crystal & theory & remark & log10(k_des/s⁻¹) at 200 °C & log10(k_des/s⁻¹) at 300 °C & log10(k_des/s⁻¹) at 400 °C \\
\hline
CH3C(CH2)OH on Al/Rh-terminated RhAl(110) & detailed balance with unit sticking on rev-vdW-DF2 & this method missed its lab check on binding energies & 6.6 & 8.5 & 9.9 \\